Compound	Space group	System	Functional	Remark	Surface energy [J/m²]
RbKPbSnBr2Cl4	P-1, No. 2	(1 -3 0) face	r2SCAN+rVV10	-	0.26
RbSrCl3	Pnma, No. 62	(0 0 1) face	r2SCAN	-	0.29
KCuSc2S4	R3m, No. 160	(0001) face	r2SCAN+rVV10	-	0.53
HfPt2	I4/mmm	(001) surface	r2SCAN	-	1.77
LiCu3AlSbO6	P312, No. 149	(2-1-11) face	r2SCAN	may be polar	1.24
AgAu3Sc4O8	R-3m	(10-11) surface	PBEsol	-	0.78
CuHg2Ga	I4/mcm	(110) surface	r2SCAN	-	0.52
Cu2SeS	P3m1, No. 156	(11-20) face	r2SCAN	-	0.37